First-principles data

| formula | system | functional | remark | result |
|---|---|---|---|---|
| atomic F adsorbed on Ru(0001) | - | RPBE//rev-vdW-DF2 | the same calculation in rev-vdW-DF2 missed its lab check | adsorption energy E_ads (negative = bound) -3.74 eV; ΔEf [HF(g)/H2(g) reference] -0.06 eV |
| GaF3/hydroxylated α-Al2O3(0001), bridging OH density 15.3 nm⁻² | coverage 0.73 per nm², intact | ωB97M-V//r²SCAN+rVV10 | not checked against measurements | adsorption energy (negative if bound) -2.60 eV |
| C(CHCH2)CHCHCHCHCH ring adsorbed on Mo(321) | - | r²SCAN+rVV10//rev-vdW-DF2 | the same calculation in rev-vdW-DF2 missed its lab check | adsorption energy E_ads (negative = bound) -4.44 eV; ΔEf [CH4(g)/H2(g) reference] 5.68 eV |
| HF adsorbed on Si(111), with one H on each top Si atom | coverage 0.87 per nm², intact | RPBE-D3//r²SCAN+rVV10 | not checked against measurements | adsorption energy (negative if bound) -0.11 eV |
| Hf(MeCp)2Me(OMe) adsorbed on amorphous SiO2 with 4.1 Si-CH3 per nm² | coverage 0.69 per nm², intact | r²SCAN+rVV10 | not checked against measurements; one small patch, and a learned potential made the glass | adsorption energy (negative if bound) -0.73 eV |
| tBuNH2 adsorbed on amorphous HfO2 with 6.7 OH per nm² | coverage 0.84 per nm², intact | r²SCAN+rVV10 | not checked against measurements; one small patch, and a learned potential made the glass | adsorption energy (negative if bound) -1.38 eV |
| hexafluorobutadiene adsorbed on hydroxylated bixbyite Y2O3(111), with 3.1 bridging OH per nm² | coverage 0.52 per nm², intact | HSE06-D3//r²SCAN+rVV10 | not checked against measurements; at best metastable, as a reacted form is lower in r2SCAN+rVV10 | adsorption energy (negative if bound) -2.07 eV |